[r²SCAN] PdNiSn (space group No. 129): DOS near EF (about ±0.2 eV) = 0.249 states/eV per atom
[r²SCAN] Ba₂SrY₃Ag₃Sn₃ (space group No. 44), +2% biaxial strain in the (100) plane, other dimensions held: average distance from each atom to its closest neighbor = 3.321 Å, shortest center-to-vertex distance in the Sr coordination polyhedron = 3.234 Å, longest Sr–neighbour distance in the first coordination sphere = 3.372 Å
[HSE] Hg₂Cd₂S₃Te (space group No. 8), on the lattice of Hg2Zn2S3Te (remark: doubtful: the cells may differ in a second way, such as a distortion that only some of them made, so their differences needn't come from the stated change): theoretical direct band gap = 0.707 eV, median optical excitation energy = 5.227 eV
[G0W0+BSE] SnSi₄O₉ (space group No. 5), at 1.5 GPa: electron–hole binding energy of the lowest direct excitonic state = 0.748 eV, lowest optically allowed excitonic transition energy = 4.722 eV, n_BSE(589 nm) = 1.899
[AM05] CaGa₂GeO₆ (space group No. 148): theoretical direct band gap = 3.705 eV
[r2SCAN+D3(BJ)] AgAuS₂ (space group No. 12), +2.25% biaxial strain in the (010) plane: theoretical VBM–CBM gap = 0.00 eV
[MACE-MPA-0 (machine-learned potential)] Y₆In₂N (space group No. 225): min. optical phonon freq. at Γ (imag. as negative) = 42.88 cm⁻¹
[LDA] CaCrNiAs₂ (space group No. 119), spins parallel (remark: doubtful): cell volume per atom = 16.4 Å^3/atom
[GGA-PBEsol] Co₂AgCu (space group No. 119): total magnetic moment per atom = 0.77 μB per atom
[GGA-PBEsol] B20 RhSn, at 4.5 GPa: theoretical VBM–CBM gap = 0.00 eV
[PET-OMat-S (machine-learned potential)] BaMgAg₂V₂O₈ (space group No. 147) (remark: without LO-TO splitting): highest optical phonon frequency at Γ = 839 cm⁻¹
[SevenNet-0 (machine-learned potential)] Fe₇Ni (space group No. 139) (remark: without LO-TO splitting): highest optical phonon frequency at Γ = 260 cm⁻¹
[BEEF-vdW] Cr₃Al₄In₄ (space group No. 8) (remark: not the ground state): total magnetic moment per atom = 0.69 μB per atom
[LDA] Ca2AuO2Cl (space group R-3m), -1% biaxial strain in the (0001) plane: theoretical VBM–CBM gap = 2.82 eV
[MS-PBEl] Ga₄NPAs₂ (space group No. 156): DOS near EF (about ±0.2 eV) = 0.066 states/eV per atom
[evGW@r2SCAN] cubic tripotassium hexafluoroaluminate: theoretical VBM–CBM gap = 11.86 eV